Br-terminated Si(100)-(2×1) (one Br per dimer atom), one impact of a neutral 25 eV Cl atom, normal incidence, impact parameter 0.93 Å to Br (2.1 Å above the top) and 0.70 Å to Si (at the top), slab at 0 K, depths below the host's highest atom, negative above it
functional: r2SCAN molecular dynamics
remark: one trajectory, not a mean
gain in potential energy (at 30.4 fs): 4.03 eV
gain in potential energy (at 37.9 fs): 0.79 eV
gain in potential energy (at 76.6 fs): 6.18 eV
gain in potential energy (at 209.7 fs): 11.21 eV
gain in potential energy (at 321 fs): 10.12 eV
gain in potential energy (at 429 fs): 6.94 eV

restructured form of amorphous Al2O3 with OH, subsequently with OH swapped for Cl at 5.4/nm², recoil ejection of AlCl2 from the surface, 1.11 nm² cell, 0 K, one simulation of a 23.68 eV kick along the outward normal to the whole AlCl2 unit, which is anchored by 2 Al-O bonds and whose Al sits 1.77 Å below the top atom
functional: r2SCAN molecular dynamics
remark: a learned potential made the glass
gain in potential energy (at 61.57 fs): 9.61 eV
gain in potential energy (at 72.07 fs): 10.63 eV
gain in potential energy (at 82.57 fs): 11.10 eV
gain in potential energy (at 94.57 fs): 11.16 eV